We ran r²SCAN on Si replacing Sc at the Σ11(113)[1-10] symmetric tilt GB of L1_2-Al3Sc (substitutional at the most open Sc site, one solute per 1.11 nm²) (remark: not checked against measurements; the solute relaxes over 1 Å off that site) and found that its impurity segregation energy with respect to a substitutional lattice site in bulk Al3Sc (negative if bound) is -0.37 eV.
When Cu substituting for Al at the coincidence interface of Al3Sc(111) with Ti-terminated TiN(111) (substituting for Al 1.1 Å from the interface plane, one solute atom per 0.87 nm², matched at 1:4 surface cells, rotated by 0°, TiN strained by -3.4% and -3.4%) is calculated with r²SCAN (remark: not checked against measurements; an idealized interface, with no sites tried inside the TiN), the impurity segregation energy with respect to a substitutional lattice site in bulk Al3Sc (negative if bound) is 0.53 eV.
We ran r²SCAN on Ti on the Al site at the coincidence interface between Al3Sc(111) and O-terminated α-quartz SiO2(0001) (one impurity atom per 0.87 nm², near-coincidence match of 3:4 surface cells, in-plane rotation 30°, misfit accommodated by straining SiO2 1.7% and 1.7%) (remark: not checked against measurements; an idealized interface, with no sites tried inside the SiO2; the partner has distorted; a lower structure may exist) and found that its segregation energy at the most stable site, relative to a substitutional site in bulk Al3Sc (negative = favorable segregation) is -0.65 eV.